First-principles data

When a (0 0 1) slab of Co$_4$Ni$_5$ (space group I4/mmm) (film thickness 3.5 Å) is calculated with HISS (remark: doubtful: the run may have ended in a false, metastable or unconverged electronic or spin state), the vacuum work function is 3.99 eV.
When a two-dimensional (2D) nanosheet of GeNi$_5$S$_2$ (space group I4/mmm) (number of layers: 1) is calculated with HSE06 hybrid DFT, the vacuum work function is 5.50 eV.
We ran r2SCAN meta-GGA on the (001) surface of PtCu5 (space group P2/m) (12.5 Å film) and found that its vacuum work function is 4.89 eV.
We ran optB88-vdW on a (1 1 0) slab of H$_6$K$_3$Re (space group Fm$\bar{3}$m) (film thickness 9.0 Å) and found that its vacuum work function is 1.70 eV.
We ran DFT (PBEsol) on a film with its surfaces parallel to the (100) planes of NbNi$_2$Pt$_6$ (thickness ≈ 11 Å, indices referred to the ordered cell, Au substituted for the outermost Pt) and found that its vacuum work function is 4.96 eV.
We ran r2SCAN meta-GGA on a (1 0 0) slab of BaCa$_8$Sr$_4$ (space group C2/m) (film thickness 6.3 Å) and found that its vacuum work function is 2.67 eV.
We ran optPBE-vdW on a (0 0 1) slab of In$_3$Ir (space group Cmcm) (film thickness 8.7 Å) and found that its vacuum work function is 4.09 eV.
When a film with its surfaces parallel to the (110) planes of CuInRhZr (thickness ≈ 9 Å, Au substituted for the outermost Cu) is calculated with DFT (PBEsol), the vacuum work function is 4.18 eV.
We ran HSE06+D3(BJ) on a two-dimensional (2D) nanosheet of Te$_4$VZr (space group P2/m) (2-layer slab) and found that its vacuum work function is 5.39 eV.
We ran r2SCAN-L on the (100) surface of Hf4NiGe (space group I422) (12.9 Å film) and found that its vacuum work function is 3.13 eV.
When a (1 1 0) slab of Cu$_4$MnSc$_5$ (space group P4/mmm) (film thickness 9.0 Å) is calculated with DFT (PBEsol), the vacuum work function is 3.57 eV.
We ran DFT (PBEsol) on a (1 1 0) slab of Ag$_3$CoZn$_4$ (space group P4/mmm) (film thickness 6.0 Å) and found that its vacuum work function is 4.48 eV.
When a (1 0 0) slab of marcasite-type NiSe$_2$ (space group Pnnm) (film thickness 4.8 Å) is calculated with DFT (PBEsol), the vacuum work function is 4.98 eV.
When a (0 1 0) slab of Au$_2$GaTe$_3$ (space group Cc) (film thickness 19.7 Å) is calculated with TASK, the vacuum work function is 5.02 eV.
When the (110) surface of V3W (space group Fm-3m) (4.3 Å film) is calculated with HISS, the vacuum work function is 4.71 eV.
We ran DFT (PBEsol) on a (1 0 0) slab of Ca$_4$Rh$_2$Zn$_3$ (space group C2/m) (film thickness 14.5 Å) and found that its vacuum work function is 2.50 eV.
When the (11-20) surface of La2GaAl2Ge (space group P-6m2) (8.6 Å film) is calculated with r2SCAN meta-GGA, the vacuum work function is 3.84 eV.
When a film with its surfaces parallel to the (110) planes of Pd$_2$SnY (thickness ≈ 7 Å, Au substituted for the outermost Pd) is calculated with DFT-LDA, the vacuum work function is 4.12 eV.
When a (11$\bar{2}$0) slab of Ag$_3$Al$_3$Cu$_2$ (space group R3m) (film thickness 4.2 Å) is calculated with HSE06 hybrid DFT, the vacuum work function is 4.29 eV.
When a two-dimensional (2D) nanosheet of CNb$_2$SSe (space group P3m1) (3-layer slab) is calculated with DFT-LDA (remark: doubtful), the vacuum work function is 5.27 eV.
When a (0 1 0) slab of CuP$_4$ (space group P2$_1$/c) (film thickness 9.7 Å) is calculated with WC, the vacuum work function is 4.90 eV.
When the (001) surface of NbSn (space group Cmcm) (11.1 Å film) is calculated with r2SCAN+D3(BJ), the vacuum work function is 3.67 eV.
We ran HSE06 hybrid DFT on a (0 1 0) slab of Ca$_2$Sr$_5$ (space group C2/m) (film thickness 8.7 Å) and found that its vacuum work function is 2.61 eV.
When a (11$\bar{2}$0) slab of BaCuSi (space group P$\bar{6}$m2) (film thickness 12.3 Å) is calculated with DFT-LDA, the vacuum work function is 3.14 eV.
We ran DFT (PBEsol) on a (1 1 0) slab of GaIrRhZn (space group F$\bar{4}$3m) (film thickness 6.3 Å) and found that its vacuum work function is 4.94 eV.
We ran r2SCAN+rVV10 on a two-dimensional (2D) nanosheet of SbSe (space group C2/m) (number of layers: 1) (remark: doubtful) and found that its vacuum work function is 4.70 eV.
When a (1 1 0) slab of N$_5$Sc$_6$ (space group C2/m) (film thickness 13.6 Å) is calculated with r2SCAN meta-GGA, the vacuum work function is 3.07 eV.
We ran r2SCAN meta-GGA on a (11$\bar{2}$0) slab of BGaMo$_2$ (space group P6$_3$/mmc) (film thickness 4.6 Å) and found that its vacuum work function is 4.00 eV.
When a (0 0 1) slab of Ca$_5$Pt$_2$ (space group C2/c) (film thickness 3.7 Å) is calculated with r2SCAN+SOC, the vacuum work function is 2.76 eV.
We ran HSE06 hybrid DFT on a (1 0 0) slab of FeNiPd (space group I4mm) (film thickness 3.9 Å) and found that its vacuum work function is 4.19 eV.
When a film with its surfaces parallel to the (11$\bar{2}$0) planes of CZr$_3$ (thickness ≈ 8 Å, Hf substituted for the outermost Zr) is calculated with DFT (PBEsol), the vacuum work function is 3.39 eV.
We ran vdW-DF3-opt1 on a (1 0 0) slab of NbNi$_2$ (space group Cmcm) (film thickness 7.8 Å) and found that its vacuum work function is 5.30 eV.